Calculated properties

1. trigonal N2SrZn2 (P-3m1, no. 164): derived from HSE06, and from the study of doping limits (r2SCAN, against HSE06's band edges) span between the two doping limits 1.63 eV
2. rhombohedral InScTe3 (R3m, no. 160): derived from HSE06, and from the study of doping limits (r2SCAN+rVV10, against HSE06's band edges) span between the two doping limits 1.24 eV
3. chalcopyrite copper indium sulfide: derived from HSE06, and from the study of doping limits (r2SCAN, against HSE06's band edges) span between the two doping limits 1.70 eV
4. orthorhombic S3SbSc (Pnma, no. 62): derived from HSE06, and from the study of doping limits (r2SCAN+rVV10, against HSE06's band edges) span between the two doping limits 1.20 eV